Simulation summary

Ca7LaPt2 [C2/m] by r2SCAN meta-GGA -> calculated density 3.59 g cm⁻³, formation energy ΔEcp relative to the most competing phases 40 meV per atom, E_coh 3.48 eV per atom, density of states at the Fermi energy 0.83 per eV per atom
W2RhPt3 [Pmn21] by r2SCAN meta-GGA -> calculated density 19.50 g cm⁻³, formation energy ΔEcp relative to the most competing phases 72 meV per atom, E_coh 6.67 eV per atom, density of states at the Fermi energy 0.75 per eV per atom